Calculated properties

VSn2S6 (R-3, rhombohedral)
functional: r2SCAN+D3(BJ)
formation enthalpy: -0.67 eV per atom

InGa6P3As4 (R3m, rhombohedral)
functional: HSE06
theoretical minimum vertical band gap: 1.532 eV

Fe4Sb4Se3S (P1), at 20 GPa
functional: r2SCAN
remark: doubtful
electron band mass: 1.56 m_0

PtSn2V2S10 (P-3m1, trigonal)
functional: PBEsol
magnetic moment: 0.14 μB/atom